Simulation summary

compound; functional; closest Ag separation at the energetically most favourable adsorption site [angstrom]; vertical adatom height in the most favourable adsorption site, referenced to the clean surface's outermost atom [angstrom]; Bader charge at the most stable site [e]; unsigned Hirshfeld spin moment of the adatom in its ground-state adsorption site [μB]; ΔE_hcp-fcc [eV]
Mo/Ag(111) (single adatom, 3% biaxial tensile strain); r2SCAN+rVV10; 2.81; 2.19; 0.35; 4.66; 0.009